Simulation summary

At the rev-vdW-DF2//r²SCAN+rVV10 level, butyl(dimethylamino)dimethylsilane adsorbed on methylated a-SiO2 slab modeling SiOCH, bearing 2.8 Si-CH3 groups and 1.4 OH groups per nm² (supercell area of 1.45 nm²) (remark: not checked against measurements; one patch of a glass that a learned potential made; the slab may have a lower form) shows a molecular adsorption energy (negative if bound) of -1.02 eV.